First-principles data

## rhombohedral PtBi2Se [R-3m], Te on the Se site (Te_Se), 1 in 7
r2SCAN results
substitution energy E_sub: 0.32 eV

## trigonal Mg3RhPt2 [P-3m1], Zn on the Mg site (Zn_Mg) (next to 4 Pt and 4 Rh), 1 in 24
r2SCAN+SOC results
remark: doubtful: it includes the strain energy of another functional's geometry
substitution energy E_sub: 0.34 eV

## monoclinic Ge2Si13C [Cm], Sn on the Si site (Sn_Si) (site 13 of 13), 1 in 39
r2SCAN results
substitution energy E_sub: 0.62 eV

## B20 PdAl, As on the Pd site (As_Pd), 1 in 16
HSE06 results
remark: doubtful
substitution energy E_sub: 2.88 eV

## cubic Pd3In7 [Im-3m], Ni on the Pd site (Ni_Pd), 1 in 12
r2SCAN+rVV10 results
substitution energy E_sub: 0.96 eV

## cotunnite hafnium oxide [Pnma], Si on the Hf site (Si_Hf), 1 in 16
r2SCAN+D3(BJ)-ATM results
substitution energy E_sub: 4.08 eV

## Hf3RhCu2Al3 [P31m], Ag substituting for Rh, 1 in 6
LDA results
remark: doubtful: it includes the strain energy of another functional's geometry
substitution energy E_sub: 1.77 eV

## tetragonal TiAg2Al9 [P4/mmm], Zn on the Ag site (Zn_Ag), 1 in 8
HSE06 results
substitution energy E_sub: -0.27 eV

## monoclinic Mg2SnZnO4 [Pm], Al on the Sn site (Al_Sn), 1 in 4
LDA results
remark: doubtful: it includes the strain energy of another functional's geometry
substitution energy E_sub: -4.13 eV

## Nb3In [Pm-3n], Zr substituting for Nb, 1 in 24
r2SCAN results
substitution energy E_sub: -0.23 eV

## δ′-NbN [P63/mmc], Ba substituting for Nb, 1 in 24
r2SCAN+rVV10 results
substitution energy E_sub: 6.02 eV

## Pd5Al3 [Pbam], Sn substituting for Al (8-fold site), 1 in 12
r2SCAN results
substitution energy E_sub: 1.55 eV

## tetragonal Ca2AgAl7 [P-4m2], Cd on the Ag site (Cd_Ag), 1 in 4
LDA results
remark: doubtful: it includes the strain energy of another functional's geometry
substitution energy E_sub: 0.27 eV

## tetragonal Ti12ZnGa3 [P4/mmm], In on the Ga site (In_Ga) (site 2 of 2), 1 in 6
r2SCAN results
substitution energy E_sub: 0.83 eV

## tetragonal LaPdIn4Ga2 [P4/mmm], Cd on the In site (Cd_In), 1 in 16
r2SCAN results
substitution energy E_sub: 0.06 eV

## monoclinic ordered AlAs0.6Sb0.4 [Cm], Si on the As site (Si_As) (site 1 of 2), 1 in 15
r2SCAN results
remark: doubtful
substitution energy E_sub: 2.00 eV

## monoclinic Au4Ag [C2/m], Cd on the Au site (Cd_Au), 1 in 24
r2SCAN results
substitution energy E_sub: -0.48 eV

## monoclinic La2ZnPtO6 [C2/m], Al on the Zn site (Al_Zn), 1 in 4
PBEsol results
substitution energy E_sub: -2.79 eV

## Sc3VO6 [R-3], Ti substituting for V (site 2 of 2), 1 in 4
PBEsol results
substitution energy E_sub: -1.97 eV

## orthorhombic Sr2AgCu3As4 [C222], Au on the Cu site (Au_Cu) (4-fold site), 1 in 9
LDA results
remark: doubtful: it includes the strain energy of another functional's geometry
substitution energy E_sub: -0.18 eV

## C14 Laves phase ScTc2 [P63/mmc], Mg substituting for Sc, 1 in 12
r2SCAN results
substitution energy E_sub: 1.10 eV

## Sn3Ge4Si5 [Cm], Sb substituting for Sn (next to 2 Ge, 1 Si and 1 Sn), 1 in 6
LDA results
remark: doubtful: it includes the strain energy of another functional's geometry
substitution energy E_sub: 0.53 eV

## rhombohedral AgAl7 [R-3m], Ga on the Al site (Ga_Al) (site 1 of 4), 1 in 28
r2SCAN results
substitution energy E_sub: 0.22 eV

## tetragonal SrRhPdP2 [I-4m2], Zn on the Pd site (Zn_Pd), 1 in 5
PBEsol results
substitution energy E_sub: 0.86 eV

## Hg2Zn4S5Se [P3m1], Ga substituting for Hg (site 1 of 2), 1 in 6
r2SCAN results
remark: doubtful
substitution energy E_sub: -0.39 eV

## orthorhombic CsMg2Cd2As3 [Pmmm], Hg on the Cd site (Hg_Cd), 1 in 8
PBEsol results
substitution energy E_sub: 0.30 eV

## SC16 gallium arsenide [Pa-3], Mo on the Ga site (Mo_Ga), 1 in 16
MACE-MPA-0 (machine-learned potential) results
substitution energy E_sub: 1.92 eV

## A15 Cr3Ir, Al on the Ir site (Al_Ir), 1 in 8
r2SCAN+rVV10+SOC results
substitution energy E_sub: -0.14 eV

## cubic Mo3Al2C [P4_132], Cu on the Mo site (Cu_Mo), 1 in 12
r2SCAN+D3(BJ)-ATM results
substitution energy E_sub: 0.91 eV

## Heusler TiCo2Al [Fm-3m], Ge on the Al site (Ge_Al), 1 in 8
PET-OMat-S (machine-learned potential) results
substitution energy E_sub: 0.37 eV

## cubic Ca2Rh [Fm-3m], Pt on the Rh site (Pt_Rh), 1 in 16
SevenNet-l3i5 (machine-learned potential) results
substitution energy E_sub: -1.55 eV

## La6IrP2Se3 [P-1], Cl substituting for Se (site 2 of 2), 1 in 9
r2SCAN results
substitution energy E_sub: 0.39 eV